Calculated properties

## amorphous Si2N2O network, reaction Si-N + HF → Si-F + H-N of one molecule with one Si-N bond, N bound to 3 Si is displaced from Si with 2 O and 2 N ligands, at a single representative 1.75 Å bond forming Si–N–Si angles of 131° and 132°
PBE0-D3(BJ) on r²SCAN+rVV10 geometries results
remark: barely checked against measurements; a learned potential made the glass; probably about 0.2 eV too low, to judge by coupled cluster on molecules
energy of the transition state with respect to the separated reactants (free molecule and glass): 1.44 eV
activation barrier ΔE‡ referenced to the molecule's most stable precursor state at the bond: 1.66 eV

## iridium monosilicide (No. 62), isolated [100] wire in vacuum, 0.44 nm in diameter,, periodic Ir3Si3 cell of 6 atoms, current parallel to the wire, at 300 K
PBEsol on rescaled r²SCAN geometries results
remark: not checked against measurements; partly reconstructed from the ideal cut; very sensitive to the Fermi level
ballistic conductance at E − EF = -0.2 eV: 0.707 G₀
ballistic conductance at E − EF = -0.1 eV: 0.959 G₀
ballistic conductance at E − EF = +0.1 eV: 0.626 G₀
ballistic conductance at E − EF = +0.2 eV: 0.931 G₀